DFT results

Q: What does PBEsol ΔSCF on r²SCAN+rVV10 geometries give for a surface O atom (bonded to 2 Si, and to Al of the adsorbate; 1.5 Å below the adsorbate-free surface's top heavy atom) beside intact adsorbed AlMe2Cl on amorphous SiO2 with 4.1 Si-CH3 per nm² (coverage 0.69 per nm²) (remark: its lab check passed, but had no case like this; one small patch, and a learned potential made the glass)?
A: The BE(O 1s) relative to E_vac of the surface prior to adsorption (single-line experimental calibration) is 537.97 eV and the O 1s core-level shift with respect to the substrate line is 0.67 eV.